crystal, symmetry, case, method, remark, ΔE_sub [eV]
WRh3, P6_3/mmc, "substitutional cadmium impurity at the rhodium site, 1 in every 18 substituted", HSE06, -, 1.72
Pt5Sn2, P4/mmm, "substitutional gold impurity at the platinum site (12-fold site), 1 in every 20 substituted", PBEsol, -, 0.53
La2MoO5, I4/m, "substitutional iron impurity at the molybdenum site, 1 in every 4 substituted", vdW-DF-cx, doubtful: it includes the strain energy of another functional's geometry, 1.17
Pb3TiSn2O9, P3m1, "substitutional bismuth impurity at the lead site (site 3 of 3), 1 in every 6 substituted", HSE06, doubtful: it includes the strain energy of another functional's geometry, 2.08
HfZrAsP, P-3m1, "substitutional tantalum impurity at the hafnium site, 1 in every 8 substituted", PBEsol, -, 1.33
orthorhombic perovskite YGaO3, -, "substitutional zinc impurity at the gallium site, 1 in every 8 substituted", r2SCAN, -, 3.09
LaPd4P2, P4_2/mnm, "substitutional carbon impurity at the phosphorus site, 1 in every 8 substituted", HSE06, -, 4.24
Y5Zn2Bi, I4/mcm, "substitutional indium impurity at the zinc site, 1 in every 8 substituted", WC, doubtful: it includes the strain energy of another functional's geometry, -0.40
chromium antimony trisulfide (CrSbS3), Pnma, "substitutional bromine impurity at the sulfur site (next to 2 Cr and 1 Sb), 1 in every 24 substituted", r2SCAN, -, 0.37
Co2HfSi2, I4/mmm, "substitutional rhenium impurity at the silicon site, 1 in every 10 substituted", HSE06, -, 4.01
enargite-type Cu3SbS4, -, "substitutional gallium impurity at the copper site (site 2 of 2), 1 in every 12 substituted", r2SCAN, -, -0.63
GaAlPAs, Pmm2, "substitutional zinc impurity at the aluminum site, 1 in every 8 substituted", r2SCAN, doubtful, 1.37
HfZr4TiN6, P3m1, "substitutional selenium impurity at the nitrogen site (site 1 of 6), 1 in every 18 substituted", BEEF-vdW, doubtful: it includes the strain energy of another functional's geometry, 3.29
TiV5Sn2, P-4m2, "substitutional germanium impurity at the tin site, 1 in every 8 substituted", r2SCAN, -, -0.95
CoCuAl, F-43m, "substitutional platinum impurity at the copper site, 1 in every 8 substituted", rMS-RPBEl, doubtful: it includes the strain energy of another functional's geometry, -3.00
ZrPd6In, P4/mmm, "substitutional niobium impurity at the zirconium site, 1 in every 4 substituted", r2SCAN-L, doubtful: it includes the strain energy of another functional's geometry, 1.45
Sr2MgIr4Sb3, C222, "Pd substituting for Ir (site 1 of 3), 1 in 12", r2SCAN+SOC, doubtful: it includes the strain energy of another functional's geometry, -0.55
NbNi2Al, P6_3/mmc, "substitutional gallium impurity at the aluminum site, 1 in every 8 substituted", LDA, doubtful: it includes the strain energy of another functional's geometry, 0.30
rhombohedral barium bismuth oxide, R-3, "substitutional sodium impurity at the bismuth site (site 2 of 2), 1 in every 8 substituted", PBEsol, -, 0.28
RbAg2PS2Se2, C2, "substitutional lead impurity at the silver site, 1 in every 8 substituted", PBEsol, -, 0.59
LaPdCuZn, R3m, "substitutional indium impurity at the zinc site, 1 in every 8 substituted", r2SCAN, -, -0.04
Co2AlSi2, P-3m1, "substitutional tin impurity at the silicon site, 1 in every 18 substituted", PBEsol, -, 1.53
Sn3PtS6Te2, Cm, "substitutional indium impurity at the tin site (next to 4 S and 2 Te), 1 in every 12 substituted", HSE06, doubtful: it includes the strain energy of another functional's geometry, 0.08
Sr4In2N, I4_1/amd, "substitutional phosphorus impurity at the nitrogen site, 1 in every 4 substituted", LDA, doubtful: it includes the strain energy of another functional's geometry, 1.67
β-dialuminium titanium pentaoxide, Cmcm, "substitutional tin impurity at the titanium site, 1 in every 6 substituted", PBEsol, -, 4.77
copper tetraborate (CuB4O7), Cmcm, "substitutional aluminum impurity at the boron site (site 2 of 2), 1 in every 16 substituted", SOGGA, doubtful: it includes the strain energy of another functional's geometry, 0.18
Cd3S2Te, Fdd2, "substitutional selenium impurity at the sulfur site (site 3 of 3), 1 in every 8 substituted", PBEsol, -, 0.13
Zr4SnSe5Te5, P3m1, "substitutional arsenic impurity at the tellurium site (site 5 of 5), 1 in every 15 substituted", r2SCAN+D3(BJ), -, 1.29
NbVF6, Fm-3m, "substitutional molybdenum impurity at the niobium site, 1 in every 4 substituted", r2SCAN, not the ground state, 1.31
InGaO3 II, -, "substitutional phosphorus impurity at the gallium site, 1 in every 6 substituted", optB88-vdW, doubtful: it includes the strain energy of another functional's geometry, 2.82
Ni2VPO7, Cm, "substitutional palladium impurity at the nickel site, 1 in every 6 substituted", r2SCAN, "doubtful: a missing or small moment may come from starting with too little spin, or none", 2.27
CdZnO2, P-4m2, "Hg substituting for Zn, 1 in 8", PBEsol, -, 2.57